Simulation summary

At the GGA-PBE level, CsRbO [F-43m, No. 216] (ε_biax = -1.5% in the (001) plane) shows an average volume per atom of 29 Å^3/atom.